First-principles data

Compound  Space group  System  Method  Result
orthorhombic RbCdCl3 (rubidium cadmium chloride)  #62  at 300 K  r2SCAN+rVV10  lattice thermal conductivity (a) 0.71 W/(m K); lattice thermal conductivity (b) 1.3 W/(m K); lattice thermal conductivity (c) 0.68 W/(m K)
orthorhombic Ca2TiO4  #62  n-type carriers  HSE06 + spin-orbit coupling  Seebeck coefficient at 600 K (doping 1e+18 per cm³) -571 μV/K; Seebeck coefficient at 600 K (doping 1e+19 per cm³) -374 μV/K; Seebeck coefficient at 600 K (doping 1e+20 per cm³) -187 μV/K; Seebeck coefficient at 600 K (doping 1e+21 per cm³) -56 μV/K